Crystal; Case; Theory; Remark; Shortest bond from adsorbate H to surface Ru [Å]
H2 adsorbed on Ru(0001), with a quarter layer of O in hcp hollows (2×2); coverage 0.99 per nm², intact; vdW-DF2; partly dissociated, with a bond stretched by over 18%; 1.94